[r²SCAN] HfRuSi (#189): C11 = 371 GPa, C12 = 129 GPa, C13 = 156 GPa, C33 = 303 GPa, C44 = 135 GPa
[r²SCAN] SrNb₅O₈ (#83): ε1 at 633 nm = 11, dielectric loss factor ε″ at 633 nm wavelength = 11